formula & case & functional & remark & result \\
\hline
vacant O site at the 180° domain wall lying in the (010) plane of the polar o-phase (Pca2₁) of HfO$_2$ & with the tetragonal pattern kept and the polar layers in register, at +1% biaxial strain across the polar axis, charge 0, defect at (0.25, 0.75, 0.25) of the non-polar parent's cell, 3-fold O site, one defect per 53 Å² of wall & LDA on r2SCAN+rVV10 geometries & not checked against measurements & binding energy to the wall (positive if they attract) 0.054 eV; size of its energy difference between the two domains 0.001 eV \\
Cp abstraction from adsorbed AlCpCl2, giving adsorbed AlCl₂ and adsorbed Cp, on Al/Ru-terminated RuAl(110) & - & harmonic transition-state theory on r2SCAN+rVV10//rev-vdW-DF2 & the same calculation in rev-vdW-DF2 missed its lab check on barriers; the slab's lower magnetic state isn't used & log10 of the reaction probability per collision from the gas (300 °C) 0.0 \\
Ni(111) with a terrace F density of 1.2 per nm² & etch step *Ni + *F → NiF(g) (the Ni is an adatom, and takes F from the terrace), 0.83 nm² cell & transition-state theory on RPBE//r2SCAN+rVV10 & not checked against measurements; a higher saddle may lie on the way; the products lie above the transition state & log10 of the rate constant of crossing the barrier in s⁻¹ (25 °C) 8.7; log10 of the rate constant of crossing the barrier in s⁻¹ (250 °C) 10.5; log10 of the rate constant of crossing the barrier in s⁻¹ (600 °C) 11.5 \\
CdTe & F$_{\mathrm{Te}}$ defect & r2SCAN+rVV10 & - & Bader charge of the F atom (defect charge +1) -0.78 e; Bader charge of the F atom (defect charge -1) -0.82 e \\
amorphous Si4O5N2 & one Cl2 molecule, at one cell's bottleneck, in a ring of 7 Si, 3 N and 4 O atoms, centred 2.13 Å from the nearest atom of the undisturbed glass, closest contact Cl to O 2.57 Å & r2SCAN+rVV10 & a learned potential made the glass; for the intact gas, which may also react with the glass & length of the hop over the barrier 7.3 Å; largest net move of an atom of the glass in the hop over the barrier 0.5 Å; barrier of that single hop from its shallower side (at coarser settings) 2.66 eV; barrier of that single hop from its deeper side (at coarser settings) 4.17 eV \\
first intermediate in the aqueous cleavage of the Si-N bond of Si(NH2)2(OH)-N(SiH3)2 (a cluster model of silicon nitride) by two HF & 3 further explicit waters, etchant at 1 mol/L, its parts already together, associative path; at this point: adduct & ωB97M-V/SMD//B3LYP-D4 & - & Si-N Wiberg bond order (bond to the leaving group) 0.67; intrinsic atomic orbital charge on the central Si 1.81 e; intrinsic atomic orbital charge on the leaving N -1.34 e; Si-F Wiberg bond order (new bond) 0.50 \\
4H-SiC(11-20) with hydrogen surface termination & reaction SiH2Cl2(g) + H* → SiH2Cl* + HCl(g) (exchange with a surface group; the molecule's Si atom gives one of its own H atoms to the leaving group, and takes the surface's) at a surface Si atom, 1.07 nm² cell & r2SCAN+rVV10 & not checked against measurements; a lower path may exist & activation barrier (from the adsorbed state) 2.70 eV; transition-state energy (relative to the separated reactants) 2.39 eV; reverse barrier (from the adsorbed products) 1.72 eV; overall barrier (largest rise from any state to a later one, desorption included) 2.70 eV \\
β-Si3N4(0001) with 6.0 Si-H and 6.0 NH per nm² & O atom (bonded to N of the surface) of reacted O3 (split into OH (with H from the slab, on Si), O (on Si) and O (on N)), coverage 0.67 per nm² & r2SCAN+rVV10 & other products may be lower & bond length O-N (to the surface) 1.27 Å; height above the adsorbate-free surface's top heavy atom 1.4 Å \\